crystal	space group	case	experimental value	method	remark	result
L21 Ni2MnIn(110) slab	-	4.3 Å thin film	-	MACE-MPA-0 (machine-learned potential)	-	specific surface energy 1.18 J m⁻²
Th2Ag(101) slab	I4/mcm, no. 140	6.8 Å thin film	bulk Th2Ag (I4/mcm): band gap 0 eV (a metal, no gap)	r²SCAN	-	calculated E_gap 0.00 eV
Sn4S7Se	R3m	Sb substituting for Sn (next to 6 S), 1 in 8	-	PBE+D3(BJ)	doubtful: the moment doesn't fit the electron count, so bands are partly filled on this k-mesh	total spin magnetic moment of the cell 0.529 μ_B; highest spin magnetic moment among all atomic sites 0.068 μ_B
Hf2Zr4TiNbO16	Imm2, no. 44	-	-	WC	doubtful: it includes the strain energy of another functional's geometry	E_mix (ref. HfZr2TiO8 and HfZr2NbO8, both Cmm2) -4.222 meV/atom
TiMoN2(10-10) slab	P-3m1, no. 164	9.8 Å thin film	-	GGA-PBEsol	-	density of electronic states g(E) within roughly 0.2 eV on either side of the Fermi level 0.445 states/eV per atom
Ni3Sn	P63/mmc	(0001) surface, 8.4 Å film	-	GGA-PBEsol	doubtful	density of electronic states g(E) within roughly 0.2 eV on either side of the Fermi level 0.913 states/eV per atom
Bi2Sb4Te9	-	2D slab	-	HSE	-	CBM depth below vacuum 4.36 eV
gallium(III) arsenide (GaAs)	-	(110)-oriented film, film thickness ~8 Å	-	HSE06@PBE	-	calculated E_g (direct) 1.969 eV
Li2NbBiO6	R-3, no. 148	-	-	GGA-PBE	-	unit cell dimension a 5.266 angstrom; c lattice constant 14.46 angstrom; D_calc 5.905 g/cc; mean nearest-neighbour distance 1.988 angstrom; separation of the closest pair of atoms 1.969 angstrom
Sn2Si2Ge3C	Fmm2, no. 42	-	-	GGA-PBE	-	D_calc 4.987 g/cc; mean nearest-neighbour distance 2.222 angstrom; unit cell dimension a 7.842 angstrom; b 7.982 angstrom; c lattice constant 11.14 angstrom; mean separation ⟨d⟩ between germanium and its 4 closest neighbors 2.548 angstrom
silver indium telluride (AgInTe2)	R3m, no. 160	(11-20) surface, 9.2 Å thin film	bulk AgInTe2 (I-42d): smallest direct gap 1.12 eV (300 K, absorption)	PBE+D3(BJ)	-	calculated E_g (direct) 0.671 eV
ZrSn2S6	C2/m, no. 12	2D slab, number of layers: 2	-	HSE06@PBE	-	CBM depth below vacuum 5.36 eV
α-cesium chloride	-	-	longitudinal speed of sound 2.839 km/s (CsCl structure, polycrystal, derived from elastic constants and density, VRH average), transverse speed of sound 1.585 km/s (CsCl structure, polycrystal, derived from elastic constants and density, VRH average), Debye temperature 159 K (CsCl structure, 298 K, from elastic constants, from room-temperature elastic constants)	r²SCAN	-	v_L (polycrystal) 2.902 km/s; transverse sound velocity v_t of the polycrystalline aggregate 1.677 km/s; θ_D^el 168.8 K
BC2N	P2221, no. 17	O_N center, -0.8% biaxial strain in the (010) plane, 1/8 doping	-	MACE-MPA-0 (machine-learned potential)	-	energy of substitution 0.26 eV
B20 NiSi	P213	-	-	DFT-LDA	-	density of electronic states g(E) within roughly 0.4 eV on either side of the Fermi level 0.375 states/eV per atom
CoCuAl(110) slab	I4mm, no. 107	6.0 Å thin film	-	r²SCAN	doubtful	electron work function 4.79 eV
ordered Cs0.5Rb0.5O3Cl	R3m, no. 160	-	-	GGA-PBE	-	unit cell dimension a 6.238 angstrom; c lattice constant 18.68 angstrom
trigonal Te	P3121	(0001) surface, 10.0 Å film	Te (P3121): work function 4.73 eV (approximate, photoelectric threshold)	GGA-PBE	-	electron work function 4.50 eV
TiNbSi4(010) slab	Amm2, no. 38	5.3 Å thin film	-	GGA-PBE	-	electron work function 4.71 eV
Ga7P6As	Cm, no. 8	-	-	HSE06@PBE	-	calculated widest band gap in the vicinity of the Fermi level 2.118 eV; calculated energy separation between the highest filled and lowest empty states 2.118 eV
ordered Na0.5Li0.5Cl	P4/mmm, no. 123	-	-	PET-OMat-S (machine-learned potential)	-	bulk elastic modulus 27 GPa
1T'-TaTe2	C2/m	(010) surface, 5.4 Å film	-	GGA-PBE	doubtful: it includes the strain energy of another functional's geometry	specific surface energy 0.42 J m⁻²
ordered Sn0.25Ge0.75S0.25Se0.75	Pm, no. 6	Sn_Se^0 center (next to 3 Ge), 32-site supercell, all Δμ = 0 relative to the elemental phases	-	MACE-MPA-0 (machine-learned potential)	doubtful: it includes the strain energy of another functional's geometry	ΔE_f 1.62 eV
Al5GaN6	P31m, no. 157	V_N^0 center (site 3 of 3), 36-site supercell, all Δμ = 0 relative to the elemental phases	-	SevenNet-l3i5+D3(BJ) (machine-learned potential)	-	ΔE_f 5.76 eV